Computed values

CuSbSe2 (P21/m, no. 11) | PBE+D3(BJ) | shortest distance between copper and a neighbouring atom 2.450 Å
TiCu (C2/m, no. 12) | PBE | shortest distance between copper and a neighbouring atom 2.470 Å